DFT results

At the DFT (PBEsol) level, InGaAlAs3 (P1) shows a formation energy from the elements of -0.30 eV per atom.
According to DFT (PBEsol), NaLiCl2 (P4/mmm) (remark: doubtful) has a hole conductivity effective mass (directional harmonic mean) of 1.229 mₑ.